Simulation summary

We ran r²SCAN on an O atom (bonded to 1 Ga and 2 Zn; to 1 Ga and 3 Zn without the defect; 2.89 Å from the defect) at interstitial H (charge -1; as a hydroxyl; nearest metals Zn at 2.3 Å, Zn at 2.4 Å, Ga at 2.4 Å, Zn at 2.7 Å and Zn at 2.9 Å) in non-crystalline In–Ga–Zn oxide with [In]:[Ga]:[Zn] = 1:3:6 (remark: such values missed their lab check; a learned potential made the glass; metals trap two of the electrons, and in HSE06 such forms are almost never as stable as charge +1; the sign means little, as η is near 1) and found that its ¹⁷O NMR quadrupolar coupling parameter C_Q is -3.25 MHz and its asymmetry parameter η of the electric field gradient tensor is 0.98.
When gas-phase ligand exchange between InCl3 and AlH3 to form InHCl2 and AlH2Cl is calculated with r²SCAN-D4//ωB97X-D3(BJ) (remark: not checked against measurements), the ΔH_rxn at 298 K is -78.8 kJ mol⁻¹.